DFT results

Crystal; Symmetry; Method; Atomic volume [Å³ per atom]
TiMoAl2Si2; Pmma, no. 51; DFT (r2SCAN); 14.6
LiCa4YMg2S8; C2/m; DFT (r2SCAN); 21.1
KMo2O5; P-1, no. 2; r2SCANh; 12.8
Gd3BiO6; R-3, no. 148; DFT (r2SCAN); 15.5
Sc3SbSe2; C2/c, no. 15; DFT (r2SCAN); 22.1
Ti8C3N4; P4332, no. 212; DFT (r2SCAN); 10.5
Hf3Ti2N6; P63/mmc, no. 194; DFT (r2SCAN); 11.8
Cu2Cd5GaS8; P-42m, no. 111; DFT (r2SCAN); 22.5
Zr2InC; Cmcm, no. 63; DFT (r2SCAN); 17.9
Ca12H4Si3O16; P-4; DFT (r2SCAN); 13.0
TbNi2P; Pnma, no. 62; DFT (r2SCAN); 14.5
Be2B2O5; Cmc21; hybrid DFT (HSE06); 7.1